Simulation summary

According to harmonic transition-state theory on rev-vdW-DF2, the reaction CH3CO* → CH2CO* + H* on W(110) (remark: this method missed its lab check on barriers) has a log₁₀ of the forward rate constant k_f (s⁻¹) at 200 °C of 9.3, a log₁₀ of the forward rate constant k_f (s⁻¹) at 300 °C of 9.8, a log₁₀ of the forward rate constant k_f (s⁻¹) at 400 °C of 10.2 and a log10 k_b (s⁻¹ per site, unit coverages) at 300 °C of 7.4.
At the harmonic transition-state theory on r²SCAN+rVV10//rev-vdW-DF2 level, the surface step CHCHC(CHC)CHC* + O* → CCHC(CHC)CHC* + OH* on the (0001) face of cobalt (remark: the same calculation in rev-vdW-DF2 missed its lab check on barriers; its magnetic state may differ from rev-vdW-DF2's) shows a base-10 logarithm of the per-site forward rate constant in s⁻¹ at 200 °C and unit coverages of 1.4, a base-10 logarithm of the per-site forward rate constant in s⁻¹ at 300 °C and unit coverages of 3.5, a base-10 logarithm of the per-site forward rate constant in s⁻¹ at 400 °C and unit coverages of 5.0 and a log10 k_b (s⁻¹ per site, unit coverages) at 300 °C of 6.0.
According to optB88-vdW//rev-vdW-DF2, CF3C(O)2CHC(CF3)O adsorbed on Ir(111) (remark: the same calculation in rev-vdW-DF2 missed its lab check) has an energy of formation from H2O(g), CH4(g), HF(g) and H2(g) of 8.83 eV.
At the PBE0-D3(BJ)//ωB97X-D3(BJ) level, dissociative electron ionisation of an isolated CF3CH=CHF molecule into CF3CHCH⁺, atomic fluorine and 2 outgoing electrons (parent molecule: (E)-1,3,3,3-tetrafluoropropene) shows a thermochemical onset at 0 K of 14.58 eV.
According to LAK on r²SCAN geometries, an H atom (of a hydroxyl; nearest O at 0.977 and 1.86 Å; its O has Zn at 1.89 Å (which has 4 O), Zn at 1.93 Å (4 O)) at interstitial H (charge +1; as a hydroxyl; nearest metals Zn at 2.4 Å, Zn at 2.5 Å, Zn at 2.6 Å, In at 2.8 Å and In at 3.6 Å) in In-Ga-Zn oxide (amorphous, 4:2:3 metal atomic ratio) (remark: such values missed their lab check, which had only other elements; a learned potential made the glass; includes a lasting rearrangement of the glass) has a nuclear quadrupole coupling constant C_Q of ²H of 0.252 MHz and a quadrupole asymmetry parameter η of 0.08.
According to CCSD(T)//ωB97X-D3(BJ), the Br-loss channel forming SiI3⁻ in DEA to gaseous SiBrI3 (remark: not checked against measurements) has a thermochemical onset at 0 K of 0.28 eV.
According to ωB97X-D3(BJ), gaseous TeCl(SH) (name: chloro(sulfanyl)tellurium) has a ZPE correction of 0.300 eV.
According to HSE06, an interstitial platinum atom in beta-Ga2O3 [C2/m] (remark: a lower state may be missing; spin-orbit coupling matters here, and is left out; less sure for a partly filled d or f shell; the host's gap may be too narrow; this method missed its lab check) has a charge-state transition level (+4/+2) referenced to the VBM of 1.76 eV, a charge-state transition level (+4/+2) under the CBM of 2.46 eV, a charge-state transition level (+2/0) referenced to the VBM of 2.55 eV and a charge-state transition level (+2/0) under the CBM of 1.68 eV.
According to harmonic transition-state theory on r²SCAN+rVV10//rev-vdW-DF2, SiH3OC(CH3)(CHC(CH3)(O))* → acac* + SiH3* on Mo(111) (acac: acetylacetonate) (remark: the same calculation in rev-vdW-DF2 missed its lab check on barriers; a lower, chelated state may have been missed; it probably has a faster way to split; only an estimate, as no saddle converged) has a log₁₀ of the forward rate constant k_f (s⁻¹) at 200 °C of 11.7, a log₁₀ of the forward rate constant k_f (s⁻¹) at 300 °C of 11.9 and a log₁₀ of the forward rate constant k_f (s⁻¹) at 400 °C of 12.0.
At the r²SCAN on r²SCAN+rVV10 geometries level, a C atom (in C5H13O2Si; bonded to 3 H and O; one of 2 alike) of the adsorbed product of the step O-H* + Si(nPr)(OMe)3 → O-Si(nPr)(OMe)2* + MeOH on α-cristobalite SiO2(101) surface with 4.9 single silanol groups per nm² (adsorbed at a surface density of 0.61 × 10¹⁴ per cm²) (remark: the product may have lower forms) shows a ground-state q_Bader(C) of 0.49 e, a Bader charge of C with the core hole (hole charge included) of -0.56 e, an adsorbate's uptake of Bader electrons in response to core ionisation (overstates the charge transfer) of 0.08 and a spread of the C 1s initial-state shifts across like atoms (highest minus lowest) of 0.12 eV.
According to PBE0-D3(BJ), gaseous NH2F has an electric dipole moment of 2.22 D, an ε_HOMO of -8.16 eV, a theoretical E_gap (HOMO-LUMO) of 7.85 eV, a ZPE of 73.1 kJ/mol, a S⦵(298 K) of 230 J/(mol K) and a wavenumber of the strongest IR-active mode in the harmonic approximation of 1253 1/cm.
At the HSE06-D3//r²SCAN+rVV10 level, AlMe2Cl adsorbed on a free monolayer of h-BN (molecularly adsorbed at 0.74 per nm²) (remark: not checked against measurements) shows an adsorption energy referenced to ½ [Me2AlCl]2 of 0.09 eV.